Calculated properties

We ran RPBE on NiTe (space group R-3m) (remark: without dispersion, so weakly bound layers or chains may lie too far apart) and found that its a (hexagonal axes) is 3.931 Å and its cell dimension c referred to hexagonal axes is 21.478 Å. We ran DFT (LDA) on gadolinium-doped HfO2 in the polar Pca2_1 phase, Gd on 6.25% of cation sites with compensating V_O on 1.56% of O sites ((001)-oriented film at +3% biaxial strain, single Hf30Gd2O63 special quasirandom structure) (remark: not checked against measurements) and found that its a is 5.355 Å, its b is 5.145 Å and its cell parameter c is 4.936 Å. We ran DFT-PBEsol on strontium-doped HfO2 in the polar Pca2_1 phase, Sr on 6.25% of cation sites with compensating V_O on 3.12% of O sites ((111)-oriented film at 0% biaxial strain, single Hf30Sr2O62 special quasirandom structure) (remark: not checked against measurements) and found that its a is 5.252 Å, its b is 5.023 Å and its cell parameter c is 5.094 Å. When yttrium-doped Hf0.25Zr0.75O2 in the polar Pca2_1 phase, Y on 12.5% of cation sites with compensating V_O on 3.12% of O sites (no applied stress, one SQS realization with cell contents Zr21Hf7Y4O62) is calculated with DFT (LDA) (remark: not checked against measurements; a more distorted form of the stress-free polar phase is lower), the a is 5.195 Å, the b is 5.061 Å and the cell parameter c is 5.076 Å.